Calculations on the gas-phase ligand exchange Mo(CH2CHCH2)Cp(CO)2 + AlCl3 → MoCpCl(CO)2 + Al(CH2CHCH2)Cl2 with r2SCAN-D4//ωB97X-D3(BJ) (remark: not checked against measurements) yield a 298 K reaction enthalpy of 152.3 kJ/mol.
With PBE0-D3(BJ)//ωB97X-D3(BJ), we obtain for the gas-phase reaction MoCl5 + Si(OOH)(OSiH3)3 → Mo(OOSi(OSiH3)3)Cl4 + HCl (second reactant: a molecular model of a hydroperoxide; surface modeled: silica) (remark: not checked against measurements; the new group bends back onto the metal, which a surface may not allow) a 298 K reaction enthalpy of -30.8 kJ/mol.
With CCSD(T)//ωB97X-D3(BJ), we obtain for the homogeneous gas reaction Al(CH3)2Cl + SiCl3 → Al(CH3)2 + SiCl4 (abstraction route) a 298 K reaction enthalpy of 57.0 kJ/mol.
Calculations on the addition reaction OsO4 + H2 → OsO2(OH)2 in the gas phase with ωB97M-V//ωB97X-D3(BJ) (remark: not checked against measurements) yield a 298 K reaction enthalpy of -168.4 kJ/mol, a reaction Gibbs energy Δ_rG at 100 °C and 1 bar of -133.7 kJ/mol, a reaction Gibbs energy Δ_rG at 200 °C and 1 bar of -124.1 kJ/mol, a reaction Gibbs energy Δ_rG at 300 °C and 1 bar of -114.4 kJ/mol and a reaction Gibbs energy Δ_rG at 400 °C and 1 bar of -104.7 kJ/mol.
With PW6B95-D3(BJ)//ωB97X-D3(BJ), we obtain for the gas-phase reaction CoCp(CO)2 + Si(OH)4 → Co(OSi(OH)3)(CO)2 + CpH (second reactant: a molecular model of a silanol, in a model with no Si-H; surface modeled: silica) (remark: not checked against measurements; the new group bends back onto the metal, which a surface may not allow) a 298 K reaction enthalpy of 91.5 kJ/mol.
With ωB97M-V//ωB97X-D3(BJ), we obtain for the gas-phase reaction SiCl(CH3)3 + Si(OSiH3)3 → Si(CH3)3 + SiCl(OSiH3)3 (second reactant: a molecular model of an E′ centre, which is a threefold Si with an unpaired electron; surface modeled: silica) (remark: not checked against measurements) a 298 K reaction enthalpy of -5.6 kJ/mol, a reaction Gibbs energy Δ_rG at 100 °C and 1 bar of -5.1 kJ/mol, a reaction Gibbs energy Δ_rG at 200 °C and 1 bar of -4.9 kJ/mol, a reaction Gibbs energy Δ_rG at 300 °C and 1 bar of -4.8 kJ/mol and a reaction Gibbs energy Δ_rG at 400 °C and 1 bar of -4.6 kJ/mol.
Calculations on the gas-phase reaction SiH2Cl2 + NH3 → SiH2Cl(NH2) + HCl with ωB97M-V//PBE0-D3(BJ) yield a ΔH_298K for the reaction of 26.6 kJ/mol, a reaction Gibbs energy, Δ_rG, at T = 298 K and p = 1 bar of 26 kJ/mol, a reaction Gibbs energy, Δ_rG, at T = 500 K and p = 1 bar of 25 kJ/mol and a reaction Gibbs energy, Δ_rG, at T = 700 K and p = 1 bar of 24 kJ/mol.
With ωB97M-V//PBE0-D3(BJ), we obtain for the gas-phase reaction Al(N(CH3)2)3 → Al(N(CH3)2) + CH3N(CH3)N(CH3)CH3 (remark: not checked against measurements) a ΔH_298K of reaction of 348.7 kJ/mol.
With ωB97M(2)//PBE0-D3(BJ), we obtain for the gas-phase reaction SbH3 + NH3 → SbH2(NH2) + H2 (remark: not checked against measurements) a ΔH_298K for the reaction of 36.5 kJ/mol.
Calculations on the gas-phase reaction RuO4 + Si(NH2)3 → RuO3 + Si(O)(NH2)3 (second reactant: a molecular model of a K centre, which is a threefold Si with an unpaired electron; surface modeled: silicon nitride) with ωB97M-V//ωB97X-D3(BJ) (remark: not checked against measurements; the pair has a much lower bound form, so the molecule may stay on the site instead) yield a 298 K reaction enthalpy of -193.8 kJ/mol, a reaction Gibbs energy Δ_rG at 100 °C and 1 bar of -201.7 kJ/mol, a reaction Gibbs energy Δ_rG at 200 °C and 1 bar of -203.9 kJ/mol, a reaction Gibbs energy Δ_rG at 300 °C and 1 bar of -206.2 kJ/mol and a reaction Gibbs energy Δ_rG at 400 °C and 1 bar of -208.6 kJ/mol.
Calculations on the gas-phase reaction CH3CH2OH + Si(OH)3(Si(OH)3) → SiH(OH)3 + Si(OH)3(OCH2CH3) (second reactant: a molecular model of an oxygen vacancy, which is an Si-Si bond; surface modeled: silica) with CCSD(T)//ωB97X-D3(BJ) (remark: not checked against measurements) yield a 298 K reaction enthalpy of -144.8 kJ/mol.
With ωB97M-V//ωB97X-D3(BJ), we obtain for the gas-phase ligand exchange RhCl3 + Si2H6 → RhHCl2 + SiH3SiH2Cl (remark: not checked against measurements; a ground state's spin is unsure) a 298 K reaction enthalpy of -108.9 kJ/mol, a reaction Gibbs energy Δ_rG at 100 °C and 1 bar of -120.9 kJ/mol, a reaction Gibbs energy Δ_rG at 200 °C and 1 bar of -124.0 kJ/mol, a reaction Gibbs energy Δ_rG at 300 °C and 1 bar of -127.2 kJ/mol and a reaction Gibbs energy Δ_rG at 400 °C and 1 bar of -130.4 kJ/mol.